First-principles data

1. Sc7In3 in Cmmm: r2SCAN meta-GGA bulk elastic modulus 66 GPa
2. monoclinic O$_{7}$Sc$_{5}$ in No. 12: DFT (PBEsol) bulk elastic modulus 192 GPa
3. rhombohedral InNaS$_{2}$ in No. 166: r2SCAN meta-GGA bulk elastic modulus 53 GPa
4. stannite copper zinc tin selenide: r2SCAN meta-GGA bulk elastic modulus 64 GPa